{"formula": "BiSb3Te6", "case": "neutral Te vacancy (site 6 of 6) in a sheet, 20-atom cell", "xc": "DFT (PBEsol)", "remark": "doubtful", "EA [eV]": 4.34}
{"formula": "VAu4", "sg": "I4/m", "case": "(110) surface, 13.6 Å film", "xc": "DFT (PBEsol)", "surface energy [J/m2]": 1.43}
{"formula": "TaNbRu2", "sg": "P4/mmm", "xc": "DFT (PBEsol)", "elastic-constant Debye temperature TD [K]": 353.0}
{"formula": "InLiTe2 (11-20)", "sg": "P3m1, no. 156", "case": "9.0 Å film", "measured": "bulk InLiTe2 (tetragonal, I-42d): band gap 1.5 eV (direct)", "xc": "HSE06+D3(BJ)", "calculated Eg (direct) [eV]": 1.868}
{"formula": "AsB6Ga", "sg": "C2, no. 5", "case": "neutral interstitial As, 32-atom cell, from the pure elements", "xc": "PBEsol+D3(BJ)", "remark": "doubtful: it includes the strain energy of another functional's geometry", "E_form [eV]": 1.37}
{"formula": "2H-AlN (11-20)", "case": "11.0 Å film", "measured": "bulk AlN (2H, P63mc): band gap 6.2 eV (300 K)", "xc": "DFT (PBE)", "calculated Eg (direct) [eV]": 2.948}
{"formula": "NbS2Se2W", "sg": "Pm, no. 6", "xc": "r2SCAN+D3(BJ)", "a [Å]": 5.752, "b-axis length [Å]": 3.320, "cell length c [Å]": 12.59, "calculated density [g/cc]": 6.894, "mean nearest-neighbor separation [Å]": 2.457, "cell angle beta (conventional cell) [deg]": 90.47}
{"formula": "B8 MgTe (10-10)", "case": "10.9 Å film", "xc": "r2SCAN meta-GGA", "EA [eV]": 4.06}
{"formula": "chalcopyrite ZnSiAs2", "sg": "I-42d", "measured": "Debye temperature 347 K (chalcopyrite, calorimetric, 0 K value, low-temperature specific heat)", "xc": "PET-OMAD-S+D3(BJ) (machine-learned potential)", "elastic stiffness c44 [GPa]": 58.81, "Poisson's ratio (Voigt–Reuss–Hill average)": 0.264, "longitudinal sound speed in the polycrystalline material [km s⁻¹]": 5.307, "transverse elastic wave velocity in the polycrystal [km s⁻¹]": 3.006, "elastic-constant Debye temperature TD [K]": 362.3}
{"formula": "Hf2O8TiZr", "sg": "P2/m, no. 10", "xc": "HSE06 hybrid DFT", "calculated energy gap [eV]": 3.89}
{"formula": "S3Sb4Se3", "sg": "Pmn2_1, no. 31", "xc": "DFT-LDA", "remark": "doubtful: it includes the strain energy of another functional's geometry", "E_mix (ref. Sb2Se3 and Sb2S3, both Pnma) [meV/atom]": 8.486}
{"formula": "KNa2S4Sb (001)", "sg": "I-42m, no. 121", "case": "3.9 Å film", "xc": "DFT (PBEsol)", "mean nearest-neighbor separation [Å]": 2.585, "geometric slab thickness excluding atomic radii [Å]": 2.387, "shortest nearest-neighbor distance [Å]": 2.362}
{"formula": "STeW", "sg": "P3m1, no. 156", "case": "neutral interstitial Te, 36-atom cell, from the pure elements", "xc": "r2SCAN meta-GGA", "remark": "doubtful: it includes the strain energy of another functional's geometry", "E_form [eV]": 3.14}
{"formula": "GaIn2P3", "sg": "P3m1, no. 156", "case": "Sn substitutional on In (site 2 of 2), 1 in 8", "xc": "MACE-MPA-0 (machine-learned potential)", "substitution energy E_sub [eV]": 0.58}
{"formula": "C2NbTa (110)", "sg": "P4/mmm, no. 123", "case": "6.7 Å film", "xc": "PET-MAD-S 1.6 (machine-learned potential)", "surface energy [J/m2]": 1.55}
{"formula": "L10 AgPd", "xc": "DFT (PBE)", "volume [Å³/atom]": 16.4}
{"formula": "HgGeSb2", "sg": "R3m", "xc": "DFT (PBEsol)", "a [Å]": 4.490, "cell length c [Å]": 21.75}
{"formula": "ScGaIn2O6", "sg": "R3", "xc": "DFT (PBEsol)", "electron band mass [m₀]": 0.28}
{"formula": "AsIn2P (001)", "sg": "P2_13, no. 198", "case": "11.1 Å film", "xc": "r2SCAN meta-GGA", "E_vac − E_VBM [eV]": 5.16}
{"formula": "wurtzite AlSb (11-20)", "case": "6.5 Å film", "measured": "bulk AlSb (zincblende, F-43m): band gap 1.58 eV (300 K)", "xc": "HSE06@PBE", "calculated energy gap [eV]": 1.18}
{"formula": "B20 CoGe (001)", "sg": "P2_13, no. 198", "case": "7.0 Å film", "xc": "DFT-LDA", "remark": "doubtful: it includes the strain energy of another functional's geometry", "surface energy [J/m2]": 1.74}
{"formula": "C4Hf3Mo", "sg": "R-3m, no. 166", "case": "neutral missing C atom (next to 6 Hf), 32-atom cell", "xc": "DFT (PBE)", "mean density of states in a window of roughly ±0.4 eV centred on EF [states/eV per atom]": 0.246}
{"formula": "anatase O2Ti (110)", "case": "6.7 Å film", "measured": "bulk O2Ti (anatase, I41/amd): band gap 3.2 eV (bulk value)", "xc": "DFT (PBE)", "calculated energy gap [eV]": 2.15}
{"formula": "FeMnNiPd (110)", "sg": "P4mm, no. 99", "case": "3.8 Å film", "xc": "DFT (PBEsol)", "total magnetic moment per atom [μ_B/atom]": 2.02}
{"formula": "NbScSe2Te2", "sg": "Pmn2_1, no. 31", "case": "2D sheet, 1 layer", "xc": "PBE+D3(BJ)", "mean nearest-neighbor separation [Å]": 2.684, "thickness between the outermost atoms [Å]": 3.808, "a [Å]": 3.615, "b-axis length [Å]": 6.467}
{"formula": "BiRbTl2", "sg": "I4/mmm, no. 139", "case": "neutral missing Tl atom, under -0.8% of biaxial strain in the (001) plane, 32-atom cell", "xc": "DFT (PBEsol)", "mean density of states in a window of roughly ±0.4 eV centred on EF [states/eV per atom]": 0.285}
{"formula": "In3PAsSb", "sg": "Imm2", "xc": "DFT-LDA", "volume [Å³/atom]": 28.2}
{"formula": "PtTe", "sg": "R-3m", "case": "neutral Pt interstitial, 28-atom cell", "xc": "DFT (PBE)", "mean density of states in a window of roughly ±0.4 eV centred on EF [states/eV per atom]": 0.467}
{"formula": "HfZrO4", "sg": "Pban", "case": "Bi substituting for Zr, 1 in 4", "xc": "DFT (PBEsol)", "net spin magnetisation per cell [Bohr magnetons]": 1, "largest local magnetic moment (spin contribution) [Bohr magnetons]": 0.153}
{"formula": "CoMnNiPt", "sg": "Pmm2, no. 25", "xc": "DFT (PBE)", "remark": "doubtful: it includes the strain energy of another functional's geometry", "formation energy per atom [eV/atom]": -0.10}
{"formula": "chalcopyrite CuGaSe2", "sg": "I-42d", "case": "(110) surface, 5.9 Å film", "xc": "DFT (PBEsol)", "E_vac − E_VBM [eV]": 5.33}
{"formula": "NbO8V3", "sg": "Cmmm, no. 65", "xc": "r2SCAN+rVV10", "mean density of states in a window of roughly ±0.4 eV centred on EF [states/eV per atom]": 0.398, "spin polarization near the Fermi level [%]": 99.95, "largest local magnetic moment (spin contribution) [Bohr magnetons]": 1.107}